Calculated properties

| Crystal | Symmetry | System | Theory | Remark | Result |
|---|---|---|---|---|---|
| Sc2PtPd | Fm-3m | - | r2SCAN | - | enthalpy of formation -1.2 eV/atom |
| orthorhombic Ge2PbSi5 | Fmm2, No. 42 | - | HSE06 | - | calculated density 4.518 g/cm3; nearest-neighbor distance averaged over all atoms 2.402 Å; average bond length from Pb to its 4 closest atoms 2.613 Å |
| orthorhombic MgO3V | Cmcm, No. 63 | (010) facet, thickness t = 10.1 Å | r2SCAN | - | CBM depth below vacuum 3.6 eV |
| monoclinic Al4Cu2Ti3 | C2/m, No. 12 | (001) facet, thickness t = 6.8 Å | PBEsol | - | surface formation energy 1.9 J m-2 |
| trigonal InS6Ti3 | P-3m1, No. 164 | P_S (site 1 of 3), on 1 of 18 sublattice sites | MS-PBEl | - | DOS within ~0.4 eV of E_F 0.302 states/eV per atom |
| hexagonal BCNa | P-6m2, No. 187 | Ge_B, on 1 of 12 sublattice sites | r2SCAN+D3(BJ) | doubtful | net spin magnetization integrated over the cell 0.000 Bohr magnetons; largest local magnetic moment (spin contribution) 0.000 Bohr magnetons |
| orthorhombic BiSc2Te3Y2 | Cmmm, No. 65 | - | AM05 | - | DOS within ~0.4 eV of E_F 0.673 states/eV per atom |
| hexagonal Au2Nb | P6/mmm, No. 191 | Bi_Nb, on 1 of 9 sublattice sites | HISS | - | DOS within ~0.4 eV of E_F 0.363 states/eV per atom |